Calculations on the SnS-type PbSe monolayer (relaxed from a polar start) with DFT (PBEsol) (remark: not checked against measurements; it has no polar well) yield a lattice constant along the armchair direction of 4.326 Å, a unit-cell length along the zig-zag direction of 4.326 Å, a distance between the top and bottom atomic planes of 2.85 Å and a polar displacement of the metal atoms along the armchair direction of 0.000 Å. With r2SCAN+rVV10, we obtain for an SnS-type monolayer of SnGeSSe (Ge and S above, Sn and Se below) (relaxed from a polar start) (remark: not checked against measurements) a lattice constant along the armchair direction of 4.688 Å, a unit-cell length along the zig-zag direction of 3.807 Å, a distance between the top and bottom atomic planes of 2.80 Å, a polar displacement of the metal atoms along the armchair direction of 0.604 Å, a 2D in-plane polarisation of 452 pC/m and a change in electrostatic potential from the vacuum below to the vacuum above of -0.405 V. Calculations on an SnS-type monolayer of SnSiSeTe (Si and Se above, Sn and Te below) (relaxed from a polar start) with DFT-LDA (remark: not checked against measurements; another form is lower than the polar one) yield a lattice constant along the armchair direction of 4.554 Å, a unit-cell length along the zig-zag direction of 4.057 Å, a distance between the top and bottom atomic planes of 2.71 Å, a polar displacement of the metal atoms along the armchair direction of 0.421 Å and a change in electrostatic potential from the vacuum below to the vacuum above of -0.625 V. With DFT (PBEsol), we obtain for 1L PbGeSSe (SnS-type, top Ge/S, bottom Pb/Se) (relaxed from a polar start) (remark: not checked against measurements) a lattice constant along the armchair direction of 4.424 Å, a unit-cell length along the zig-zag direction of 3.987 Å, a distance between the top and bottom atomic planes of 2.69 Å, a polar displacement of the metal atoms along the armchair direction of 0.387 Å, a 2D in-plane polarisation of 292 pC/m and a change in electrostatic potential from the vacuum below to the vacuum above of -1.027 V.